{"formula": "magnesium-containing [1-10] symmetric tilt boundary Σ11(332) in bcc molybdenum", "case": "areal solute density 1.07 atoms/nm²", "xc": "DFT-PBEsol", "remark": "the same calculation in r2SCAN missed its lab check", "segregation energy from its most stable site in bulk Mo (negative if bound) (most stable site) [eV]": -0.26}